First-principles data

[DFT (LDA)] CoNiSi₄ (R3̄m) (remark: doubtful: it includes the strain energy of another functional's geometry): formation energy per atom = -0.5 eV/atom
[DFT-PBEsol] N₅Ti₄Zr (R3̄m), neutral Zr vacancy, 40-atom cell: DOS within ~0.4 eV of E_F = 0.369 states/eV per atom